DFT results

compound, space group, case, method, remark, result
Y8PtP3Te4, R-3m, -, DFT-PBEsol, -, E_f -1.5 eV atom⁻¹
tetragonal RhCu5, #123, -, BLYP, doubtful: it includes the strain energy of another functional's geometry, E_f 0.1 eV atom⁻¹
tetragonal V3W3N4, #99, "neutral missing tungsten atom (site 3 of 3), 40-atom host supercell", DFT-PBEsol, -, density of states within about 0.4 eV of the Fermi energy 0.507 states/eV per atom
Cu4Si2SeS5, Cm, -, DFT-HSE06, -, conduction-band effective mass 0.51 m_0
tetragonal Sc2HfP2, #127, -, r2SCAN+D3(BJ), -, density of states within about 0.4 eV of the Fermi energy 0.633 states/eV per atom
tetragonal MnFe4Ni5, #83, "(110) surface plane, film thickness 11.7 Å", DFT-r2SCAN, -, density of states within about 0.2 eV of the Fermi energy 0.599 states/eV per atom; spin polarisation in the vicinity of the Fermi level -52.19 %; largest single-site spin moment (m_max) 3.668 μB
NaBa2RuO6, -, "(110) thin film, ≈12 Å thick, O → S substitution at the outermost O sites", DFT-r2SCAN, -, net spin moment 0.2 μB per atom
Ti3WSi8, C222, "Ge substituting for Si (next to 9 Si, 4 Ti and 1 W), 1 in 16", DFT-PBEsol, -, energy of substitution 0.5 eV
tetragonal LaCu4AsP2, #129, "neutral antisite copper on the lanthanum sublattice, 32-atom host supercell, chemical potentials taken from the elemental phases", DFT-r2SCAN, -, E_form 4.7 eV
tetragonal Co2CuSi2, #127, "tin substituting for silicon, 1 out of 12", AM05, -, density of states within about 0.4 eV of the Fermi energy 0.364 states/eV per atom
L12 MnNi3, -, "gallium substituting for nickel, 1 out of 24", DFT-PBEsol, -, density of states within about 0.4 eV of the Fermi energy 1.046 states/eV per atom; spin polarisation in the vicinity of the Fermi level 21.52 %; largest single-site spin moment (m_max) 3.077 μB
hexagonal V2RhC, #194, "(11-20) surface plane, film thickness 7.1 Å", DFT-r2SCAN, -, density of states within about 0.2 eV of the Fermi energy 0.830 states/eV per atom